DFT results

| crystal | functional | remark | migration energy of the Fe–vacancy pair on Cu sites [eV] |
|---|---|---|---|
| diffusion of iron in bulk copper | PBEsol | the same calculation in r2SCAN missed its lab check | 0.92 |